Computed values

orthorhombic Ge₃Si (Pmn2₁), silicon-site gallium, 1/8 substitution
functional: GFN1-xTB (tight binding)
computed gap between the highest occupied and lowest unoccupied levels: 0.000 eV